First-principles data

We ran RPA@r2SCAN on hexagonal hafnium germanide HfGe [No. 194] (started as NiAs type) and found that its E − E(Fm-3m) is 70.73 meV per atom.

When tetragonal Mg-Au-Ag compound Mg2AuAg [No. 123] is calculated with WC (remark: doubtful: it includes the strain energy of another functional's geometry), the E − E(Fm-3m) is 12.52 meV per atom.

We ran PBEsol on Rb2O [P-3m1] and found that its E − E(Fm-3m) is 19.43 meV per atom.

When rhombohedral strontium gold arsenide Sr2AuAs [No. 166] is calculated with vdW-DF3-opt1, the E − E(Fm-3m) is 89.21 meV per atom.

We ran MACE-MPA-0 (machine-learned potential) on orthorhombic zirconium monogermanide [No. 63] and found that its E − E(Fm-3m) is -77.65 meV per atom.

We ran LDA on hexagonal dimagnesium germanide [No. 189] (remark: doubtful: it includes the strain energy of another functional's geometry) and found that its E − E(Fm-3m) is 53.65 meV per atom.